We ran LAK on r²SCAN geometries on an O atom (bonded to 2 In; to 3 In without the defect; 2.92 Å from the defect) at an O vacancy (charge 0; the missing O was bonded to 1 In, 1 Ga and 1 Zn; nearest metals Ga at 1.5 Å, Zn at 1.8 Å, In at 1.8 Å, In at 3.4 Å and Zn at 3.4 Å) in amorphous InGaZnO4 (cooled at 3 K/ps) (remark: such values missed their lab check; a learned potential made the glass) and found that its nuclear quadrupole coupling constant C_Q of ¹⁷O is 3.49 MHz.

We ran LAK on r²SCAN geometries on an O atom (bonded to 1 In, 2 Ga and 1 Zn; 3.07 Å from the defect) at an O vacancy holding one H (charge +1; as H on metal; the missing O was bonded to 2 In and 2 Ga; nearest metals Ga at 1.8 Å, Ga at 2.1 Å, In at 2.5 Å, In at 2.5 Å and Zn at 3.2 Å) in amorphous indium gallium zinc oxide with an atomic ratio of In:Ga:Zn = 4:2:3 (remark: such values missed their lab check; a learned potential made the glass) and found that its nuclear quadrupole coupling constant C_Q of ¹⁷O is -3.15 MHz.